Ir6Al2B [Fm-3m], (111) slab, 9.1 Å thin film by r²SCAN+rVV10 → surface energy γ 2.75 J/m²
CsCl-type ruthenium monosilicide [Pm-3m], silver at the ruthenium position (Ag_Ru), 1 out of 16 by BEEF-vdW → near-Fermi-level density of states (DOS, window half-width ≈ 0.4 eV) 0.280 states/eV per atom
La3PdGa3Ge2 [P-62m], (10-10) slab, 6.3 Å thin film by HSE06 → near-Fermi-level density of states (DOS, window half-width ≈ 0.2 eV) 0.277 states/eV per atom
M-yttrium tantalate [C2/c], molybdenum at the tantalum position (Mo_Ta), Mo doping level: 12.5% by PBEsol → total spin moment per cell 1 μ_B, maximum site-projected spin moment 0.508 μ_B